First-principles data

PBEsol run on CoNi3 intermetallic (#139), (100) face, 5.2 Å film finished: total magnetic moment per atom = 0.98 μB per atom
PBEsol run on tungsten iridium oxide WIrO4 (#65), (100) face, 9.8 Å film finished: avg. NN distance r_NN = 1.938 Å, distance between the top and bottom atomic planes of the slab = 9.270 Å, shortest interatomic distance d_min = 1.811 Å
SevenNet-l3i5 (machine-learned potential) run on Zn2SeTe (R3m), (11-20) surface, 4.2 Å film finished: surface energy = 0.19 J/m²
PBEsol run on Ta2VC3 (Immm) (remark: without LO-TO splitting) finished: top zone-centre optical mode = 708 cm-1
PBE run on Ga2AlAs2Sb (#156), neutral interstitial antimony, 24-atom cell, from the pure elements (remark: doubtful) finished: energy of formation = 3.10 eV
RPBE run on AlN (F-43m), (110) surface, 12.4 Å film (remark: doubtful: it includes the strain energy of another functional's geometry) finished: surface energy = 2.12 J/m²
PBE run on ScBiSb2Te6, neutral tellurium vacancy (site 3 of 6) in a sheet, 20-atom cell (remark: doubtful) finished: valence band maximum below the vacuum level = 4.71 eV
HSE06@PBE run on ordered GaTe0.5Se0.5 (#156), isolated sheet, 4 layers (remark: doubtful) finished: electron affinity (EA) = 4.67 eV
PBE run on B20 NiSi (P213), (001) surface, 6.7 Å film finished: density of electronic states g(E) within roughly 0.2 eV on either side of the Fermi level = 0.395 states/eV per atom
LDA run on ordered Sc0.5In0.5N (#166), (10-10) face, 3.8 Å film (remark: doubtful: it includes the strain energy of another functional's geometry) finished: surface energy = 2.04 J/m²
PBE+D3(BJ) run on 3R-gallium selenide, isolated sheet, 3 layers finished: cleavage energy = 0.31 J/m²
PBEsol run on ordered In0.4Al0.6As (#8) finished: a-axis length = 7.147 Å, cell parameter along the b axis = 20.63 Å, unit-cell parameter c = 4.125 Å
r2SCAN run on SnTeSe, sheet (remark: doubtful) finished: valence band maximum below the vacuum level = 5.83 eV
vdW-DF-cx run on BaGeF6 (R-3m), (11-20) surface, 7.5 Å film finished: computed lowest direct bandgap = 5.733 eV
optB88-vdW run on LaOs4As12 (Im-3), neutral Os-on-As antisite, 34-atom cell, from the pure elements (remark: doubtful: it includes the strain energy of another functional's geometry) finished: energy of formation = 2.29 eV
PET-MAD-S 1.6 (machine-learned potential) run on Cu3Sn intermetallic (#194), neutral hydrogen interstitial defect, 24-atom cell, Cu-rich finished: energy of formation = 0.88 eV
rev-vdW-DF2 run on ordered W0.25Mo0.75STe (#6), neutral molybdenum vacancy (site 2 of 3), 24-atom cell (remark: doubtful) finished: net spin magnetic moment per cell = 0.435 Bohr magnetons, maximum site-projected spin moment = 0.196 Bohr magnetons
r2SCAN run on high-temperature clinoenstatite (MgSiO3) (C2/c), (001) surface, 4.9 Å film finished: avg. NN distance r_NN = 1.690 Å, distance between the top and bottom atomic planes of the slab = 3.643 Å, shortest interatomic distance d_min = 1.595 Å
r2SCAN run on magnesium sulfide (MgS) (#186), neutral magnesium vacancy (site 3 of 4), 64-atom cell, S-rich finished: energy of formation = 3.04 eV
PBE run on Ca2AsBr (#156) (remark: doubtful) finished: m_h* (harmonic average over directions) = 1.034 m_e
PBE run on GaAl4P5 (I-4), (100) surface, 4.4 Å film finished: electron affinity (EA) = 5.00 eV
r2SCAN+D3(BJ) run on ordered In0.5Ga0.5S (#160), isolated sheet, 3 layers finished: avg. NN distance r_NN = 2.429 Å, separation of the outermost nuclei along the surface normal = 20.91 Å, mean interlayer spacing ⟨d⟩ = 8.006 Å
Stillinger-Weber (force field) run on ordered CdSe0.25Te0.75 (#8) finished: mean atomic volume = 32.3 Å3/atom
PBEsol run on tantalum digermanide (TaGe2) (#153), neutral hydrogen interstitial defect, 27-atom cell finished: maximum host-atom displacement = 0.180 Å
RPBE run on CoNiCu2 intermetallic (#119), iron incorporated on the cobalt sublattice, 20% Fe finished: density of electronic states g(E) within roughly 0.4 eV on either side of the Fermi level = 1.004 states/eV per atom, spin polarization near E_F = -66.33 %, net spin magnetic moment per cell = 12.02 Bohr magnetons, maximum site-projected spin moment = 2.772 Bohr magnetons
PBE run on C14 Laves phase ZrRe2, (10-10) face, 13.7 Å film finished: avg. NN distance r_NN = 2.723 Å, distance between the top and bottom atomic planes of the slab = 11.97 Å, shortest interatomic distance d_min = 2.538 Å
LDA run on SnSiO4 (Pmn21), (100) surface, 8.9 Å film finished: electron affinity (EA) = 6.17 eV
PBEsol run on Be3Ni intermetallic (#139), (100) face, 6.3 Å film finished: surface energy = 2.57 J/m²
PBE run on NbSiC2 (#156), tantalum incorporated on the niobium sublattice (site 2 of 2), 1 in 8 finished: substitutional energy = -0.15 eV
PBE+U run on ordered Mg0.5Zn0.5O (#65), (100) face, 15.7 Å film finished: work function φ = 5.84 eV
r2SCAN+D3(BJ) run on HfTeS2 (#11) finished: a-axis length = 5.072 Å, cell parameter along the b axis = 3.728 Å, unit-cell parameter c = 9.804 Å
BLYP+D3(BJ) run on SiO2 (Cc), (010) surface, 13.2 Å film finished: valence band maximum below the vacuum level = 6.27 eV; vs observed: SiO2 (amorphous): ionisation energy 9.4 eV